{"formula": "CF2 adsorbed on amorphous HfO2 with 6.7 F per nm²", "case": "coverage 0.84 per nm², intact", "xc": "r2SCAN+rVV10", "remark": "one small patch, and a learned potential made the glass; the surface is metastable, as it has a lower form; at best metastable, as a reacted form is lower in r2SCAN+rVV10; a bond of the surface opens", "distortion energy of the surface on adsorption [eV]": 1.37, "distortion energy of the adsorbate, E_dist,ads [eV]": 0.22, "adsorbate-slab interaction energy, excluding deformation energies [eV]": -3.05, "Ec^nl contribution to E_ads [eV]": -0.20, "ZPE change on adsorption [eV]": 0.10, "highest harmonic wavenumber of the adsorbate [cm-1]": 1128}
{"formula": "BuOH adsorbed on hydroxylated anatase TiO2(001), with 4.7 terminal OH per nm²", "case": "coverage 0.78 per nm², intact", "xc": "r2SCAN+rVV10", "remark": "the real surface's reconstruction is left out", "distortion energy of the surface on adsorption [eV]": 0.48, "distortion energy of the adsorbate, E_dist,ads [eV]": 0.05, "adsorbate-slab interaction energy, excluding deformation energies [eV]": -1.55, "Ec^nl contribution to E_ads [eV]": -0.36}
{"formula": "HNMe2 adsorbed on Si(100)-(2×1), with one H on each dimer atom", "case": "coverage 0.85 per nm², intact", "xc": "r2SCAN+rVV10", "distortion energy of the surface on adsorption [eV]": 0.01, "distortion energy of the adsorbate, E_dist,ads [eV]": 0.00, "adsorbate-slab interaction energy, excluding deformation energies [eV]": -0.32, "Ec^nl contribution to E_ads [eV]": -0.17}
{"formula": "N2O adsorbed on the α-quartz SiO2 (0001) surface (9.7 geminal silanols nm⁻²)", "case": "coverage 0.70 per nm², intact", "xc": "r2SCAN+rVV10", "distortion energy of the surface on adsorption [eV]": 0.01, "distortion energy of the adsorbate, E_dist,ads [eV]": 0.00, "adsorbate-slab interaction energy, excluding deformation energies [eV]": -0.26, "Ec^nl contribution to E_ads [eV]": -0.12, "ZPE change on adsorption [eV]": 0.02, "highest harmonic wavenumber of the adsorbate [cm-1]": 2346}
{"formula": "PO(OMe)3 adsorbed on hydroxylated α-Al2O3(0001), with 15.3 bridging OH per nm²", "case": "coverage 0.73 per nm², intact", "xc": "r2SCAN+rVV10", "distortion energy of the surface on adsorption [eV]": 0.12, "distortion energy of the adsorbate, E_dist,ads [eV]": 0.09, "adsorbate-slab interaction energy, excluding deformation energies [eV]": -1.05, "Ec^nl contribution to E_ads [eV]": -0.40}